Computed values

interstitial La in amorphous Zr₂Al₂O₇ (in charge state +3, mean value across supercells) was studied in PBEsol on r2SCAN geometries (remark: not checked against measurements; a learned potential made the glass; a lower path may be missing), where its barrier to migrate 10 Å from its lowest site equals 5.44 eV. Within r2SCAN, interstitial Ir in amorphous La₂Hf₂O₇ (in charge state +1, mean value across supercells) (remark: not checked against measurements; a learned potential made the glass; a lower path may be missing) is found to have a barrier to migrate 10 Å from its lowest site of 2.69 eV. Within PBEsol on r2SCAN geometries, interstitial Ni in amorphous Nb₂O₅ (in charge state 0, mean value across supercells) (remark: not checked against measurements; a learned potential made the glass; charge or spin leaves the guest in some cells; an electronic state is unsure) is found to have a barrier to migrate 10 Å from its lowest site of 0.78 eV. interstitial Ga in amorphous Ga₂O₃ (in charge state +3, mean value across supercells) was studied in DD-PBE0 on r2SCAN geometries (remark: not checked against measurements; a learned potential made the glass; a lower path may be missing), where its barrier to migrate 10 Å from its lowest site equals 3.24 eV. Within HSE06 on r2SCAN geometries, an extra Co atom in organosilicate glass (SiCOH) whose bridges are one-quarter CH₂ (in charge state 0, mean value across supercells) (remark: not checked against measurements; the glass is a bond-switching model; an electronic state is unsure; charge or spin leaves the guest in some cells) is found to have a barrier to migrate 10 Å from its lowest site of 2.17 eV.